Computed values

compound, space group, functional, result
wurtzite-kesterite Ag2ZnSiS4, -, r2SCAN meta-GGA, hole effective mass in the Fröhlich model 0.96 mₑ; Frohlich mass (electron) 0.23 mₑ
CuGaSiSe4, #82, r2SCAN meta-GGA, hole effective mass in the Fröhlich model 0.75 mₑ; Frohlich mass (electron) 0.23 mₑ
CuAl3As2Se2, #115, r2SCAN meta-GGA, hole effective mass in the Fröhlich model 0.91 mₑ; Frohlich mass (electron) 0.63 mₑ
MgB9N, #166, r2SCAN meta-GGA, hole effective mass in the Fröhlich model 1.3 mₑ; Frohlich mass (electron) 0.44 mₑ
Cd4TeSe3, #25, r2SCAN meta-GGA, hole effective mass in the Fröhlich model 0.55 mₑ; Frohlich mass (electron) 0.092 mₑ
Ag2GaAlO4, #164, r2SCAN meta-GGA, Frohlich mass (electron) 0.45 mₑ
CuAu-ordered copper indium sulfide, -, r2SCAN meta-GGA, hole effective mass in the Fröhlich model 0.81 mₑ; Frohlich mass (electron) 0.086 mₑ
chalcopyrite GaAlAs2, I-42d, r2SCAN meta-GGA, hole effective mass in the Fröhlich model 0.49 mₑ; Frohlich mass (electron) 0.24 mₑ
Zn2GeSiP4, I-4, r2SCAN meta-GGA, hole effective mass in the Fröhlich model 0.47 mₑ; Frohlich mass (electron) 0.56 mₑ
Ga7AlAs8, #216, r2SCAN meta-GGA, hole effective mass in the Fröhlich model 0.40 mₑ; Frohlich mass (electron) 0.062 mₑ
zinc-blende GaSb, F-43m, r2SCAN meta-GGA, hole effective mass in the Fröhlich model 0.26 mₑ; Frohlich mass (electron) 0.028 mₑ
orthorhombic Cu8GeS6, -, r2SCAN meta-GGA, hole effective mass in the Fröhlich model 1.2 mₑ; Frohlich mass (electron) 0.25 mₑ